DFT results

r2SCAN+rVV10 predicts that La in place of Hf at the 180° domain wall on (010) in polar orthorhombic (Pca21) HfO2 (with the tetragonal pattern reversed and the polar layers in register, which is locally Pbca, at -2% biaxial strain across the polar axis, charge -1, defect at (0, 0, 0) of the non-polar parent's cell, one defect per 52 Å² of wall, wall moving with oxygen crossing the cation plane) (remark: not checked against measurements) has a barrier for the same area of wall without the defect of 0.739 eV. LDA on r2SCAN+rVV10 geometries predicts that substitutional Cd on the Al site at the 180° domain wall lying in the (11-20) plane of wurtzite AlN (armchair polarity-inversion boundary, defect charge -1, one per 107 Å² of interface, migration without kinks or bulging) (remark: not checked against measurements) has a barrier for the same area of wall without the defect of 1.946 eV. PBEsol on r2SCAN+rVV10 geometries gives Gd impurity replacing Hf at the 180° DW on (110) in the polar o-phase (Pca2_1) of HfO2 (tetragonal mode flipped across the wall, polar layers aligned, charge state -1, fractional position (0, 0, 0) in the non-polar parent cell, 1 defect per 73 Å² of wall, O passing through the cation plane as the wall moves) (remark: not checked against measurements; depends on the cell's width) a barrier for the same area of wall without the defect of 0.276 eV.